First-principles data

[MS1] Zr3NbTi2Ge4 (Amm2) (remark: doubtful: it includes the strain energy of another functional's geometry): ΔH_mix relative to Zr2TiGe2 (P4/mbm) and Nb2TiGe2 (P4/mbm) = 6.716 meV per atom